Simulation summary

| compound | space group | system | functional | remark | result |
|---|---|---|---|---|---|
| dissociation step *CCHCC → *CHC + *C2 on the (211) facet of Ir | - | - | harmonic transition-state theory on r²SCAN+rVV10//rev-vdW-DF2 | the same calculation in rev-vdW-DF2 missed its lab check on barriers | log10 of the forward rate constant in s⁻¹ at 200 °C 2.4; log10 of the forward rate constant in s⁻¹ at 300 °C 4.4; log10 of the forward rate constant in s⁻¹ at 400 °C 5.8; log10 k_b (s⁻¹ per site, unit coverages) at 300 °C -5.4 |
| MoP (molybdenum phosphide) | P-6m2 | freestanding 0.84 nm (10-10) film, 6 atomic layers, unlike faces with the top one P-terminated, with 9.7 Cl atoms/nm² adsorbed in an ordered layer on the top face, 300 K, current along [1-210] | r2SCAN meta-GGA | not checked against measurements; the adsorbed atoms are so close that they probably repel and overlap | Sharvin conductance per width G_Sh/W at a Fermi-level offset of -0.2 eV 6.28 G₀/nm; Sharvin conductance per width G_Sh/W at a Fermi-level offset of -0.1 eV 6.38 G₀/nm; Sharvin conductance per width G_Sh/W at a Fermi-level offset of +0.1 eV 7.73 G₀/nm; Sharvin conductance per width G_Sh/W at a Fermi-level offset of +0.2 eV 6.87 G₀/nm |
| monoclinic ZrO2 | P21/c | Ge on Zr's site next to N on O's site, charge -1, on the O site with 4 Zr at 2.15 to 2.27 Å, atom: Zr with 6 O at 2.06 to 2.28 Å and 1 N at 2.26 Å, 2.3 Å from the defect | r2SCAN meta-GGA | - | ground-state q_Bader(Zr) 2.63 e; defect-induced change in the Bader charge on zirconium -0.04 e |
| O2 on Hf/N-terminated HfN(100) | - | - | detailed balance with unit sticking on RPBE//rev-vdW-DF2 | the same calculation in rev-vdW-DF2 missed its lab check on binding energies; the program warned about an electronic state | log10 of the desorption rate constant in s⁻¹ at 200 °C -21.1; log10 of the desorption rate constant in s⁻¹ at 300 °C -14.5; log10 of the desorption rate constant in s⁻¹ at 400 °C -9.9 |
| reaction Ti(N(CH3)2)2Cl2* + H* → Ti(N(CH3)2)2Cl* + HCl* on Si-terminated C54-TiSi2(111) | - | - | r²SCAN+rVV10//rev-vdW-DF2 | the same calculation in rev-vdW-DF2 missed its lab check | activation energy relative to the separately adsorbed reactants 1.98 eV |
| C6H6* on Ru(10-15) | - | 1.69 nm² cell | RPBE//rev-vdW-DF2 | not checked against measurements; a forced packing, past saturation | E_ads per adsorbate at 3.0 nm⁻² (average, negative = bound) 0.04 eV |
| Si (silicon) | - | Fe_i–Zn_Si, charge -1, spin 3/2, about C3v symmetry, nucleus: Si with 4 Si at 2.34 to 2.36 Å, 4.8 Å from the atom with the most spin, mean of 3 alike | DD-PBE0 on HSE06 geometries | - | local spin population from Voronoi analysis 0.010 electrons |
| N-Si2 dangling bond near the polar GaN/Si3N4 interfaces | - | 2.7 Å into the amorphous Si3N4 from interface 1, the Ga face, (0001), of GaN against Si3N4, total charge 0, reaction: N-H + H′2 → N-H′ + HH′ | RPBE | one path at one site in one model; the bonds that change differ from those named; not checked against measurements | ΔE_IS relative to a lone neutral passivated DB and H2 gas 2.28 eV; FS energy vs. lone neutral passivated center and H2(g) 1.17 eV |
| reactant complex of the gas-phase protolysis Pt(acac)2 + HCOOH → Pt(HCOO)(acac) + Hacac | - | singlet; Hacac: acetylacetone (enol), acac: acetylacetonate | ωB97X-D3(BJ) | - | entropy relative to the separated reactants at 298 K and 1 bar -138.7 J/(mol K); sum of Hirshfeld atomic charges Σq over the fragment from reactant 1 0.08 e |
| RuAl | Pm-3m | in biaxial tension in (111), equal strains in the plane, free along its normal | r2SCAN meta-GGA | not checked against measurements; run without spin, though a magnetic state lies lower at the highest stress; in r2SCAN an instability sets in before the peak | ideal biaxial strength (first maximum of the true stress) 37.2 GPa; biaxial engineering strain ε_peak corresponding to the peak stress 20 %; ideal strength normalized by the biaxial modulus 0.084 |
| gas-phase reaction Mo((CH3)3CN)2(N(CH3)2)2 → Mo(CH3C(CH3)N)((CH3)3CN)(N(CH3)2)2 + CH3 | - | - | a collision-limit estimate on ωB97M-V//PBE0-D3(BJ) with Lindemann falloff | not checked against measurements | log k upper limit (base 10, k in s⁻¹) at 300 °C and 100 Pa N2 -3.5 |
| the gas-phase reaction CoCp(CO) + SiH3OH → CoH(OSiH3)Cp(CO) | - | second reactant: a molecular model of a lone silanol, in its smallest model; surface modeled: silica | PBE0-D3(BJ)//ωB97X-D3(BJ) | not checked against measurements | ΔH‡(298 K) relative to separated reactants on the triplet surface 121.5 kJ mol⁻¹ |
| near-interface Si dangling bond with three Si neighbours in Hf0.5Zr0.5O2/SiO2/Si(001) | - | 0.7 Å into the Si from interface 4, the lower (001) face of Si against SiO2 | r2SCAN meta-GGA | one site in one model; shallow levels aren't counted | equilibrium charge state at E_F = E_VBM of Si 0.00 e; thermodynamically stable charge state for E_F at the Si CBM -1 e |
| Ge (germanium) | - | V_Ge, at the measured lattice, charge -3, spin 1/2, about C1 symmetry, nucleus: Ge with 4 Ge at 2.46 to 2.51 Å, 5.68 Å from the atom with the most spin | PBEsol on HSE06 geometries | probably depends on the cell's size; sensitive to the k-mesh | local spin population from Voronoi analysis 0.016 electrons |
| gaseous CF2Br⁻ | - | singlet, anion of: bromodifluoromethyl radical | ωB97X-D3(BJ) | - | Hirshfeld charge of the carbon atom -0.09 e; q_Hirshfeld per F atom -0.13 e; Hirshfeld charge of the bromine atom -0.65 e |
| AlH(CH3)* → Al(CH3)* + H* on the Al-terminated Al3Ti(110) surface | - | - | harmonic transition-state theory on optB88-vdW//rev-vdW-DF2 | the same calculation in rev-vdW-DF2 missed its lab check on barriers | log10 of the forward rate constant in s⁻¹ at 200 °C 10.2; log10 of the forward rate constant in s⁻¹ at 300 °C 10.8; log10 of the forward rate constant in s⁻¹ at 400 °C 11.2; log10 k_b (s⁻¹ per site, unit coverages) at 300 °C 11.0 |